First-principles data

* initially bare wurtzite ZnO(10-10), after adsorbing 4.5 HCl per nm², 1.34 nm² cell: r2SCAN+rVV10 (remark: from a provisional projection) ⟨ICOHP⟩ of intact O–Zn back bonds, before modification, surface O sites taking up 1 added H -2.56 eV, bond-averaged ICOHP for intact back bonds from surface O with 1 added H to neighboring Zn, after modification -1.66 eV